DFT results

## Mo8Ga41 in R-3, interstitial F
DFT-r2SCAN results
relaxation volume of one F interstitial: 15.2 Å^3
change in total magnetic moment of the cell on adding one F atom: 0.00 Bohr magnetons

## Co-Ga-Sn compound CoGaSn in F-43m, interstitial fluorine atom (F_{i})
DFT-r2SCAN results
relaxation volume of one F interstitial: 21.8 Å^3
change in total magnetic moment of the cell on adding one F atom: 0.66 Bohr magnetons

## mercury bismuth arsenide HgBiAs in P3m1, interstitial fluorine atom (F_{i})
r2SCAN+rVV10 results
relaxation volume of one F interstitial: 39.7 Å^3
change in total magnetic moment of the cell on adding one F atom: 0.00 Bohr magnetons

## cobalt nickel silicide CoNi7Si8 in P-1, interstitial fluorine atom (F_{i})
DFT-r2SCAN results
relaxation volume of one F interstitial: 15.4 Å^3
change in total magnetic moment of the cell on adding one F atom: 0.00 Bohr magnetons

## Al3O3N in R-3m, interstitial F
DFT-r2SCAN results
relaxation volume of one F interstitial: 7.6 Å^3
change in total magnetic moment of the cell on adding one F atom: 0.00 Bohr magnetons

## gallium bismuth phosphide Ga2BiP in I-42d, interstitial fluorine atom (F_{i})
r2SCAN+rVV10 results
relaxation volume of one F interstitial: 5.7 Å^3
change in total magnetic moment of the cell on adding one F atom: 0.00 Bohr magnetons

## GeSiSn2 in I-42d, interstitial fluorine atom (F_{i})
DFT-r2SCAN results
relaxation volume of one F interstitial: 3.6 Å^3
change in total magnetic moment of the cell on adding one F atom: 0.00 Bohr magnetons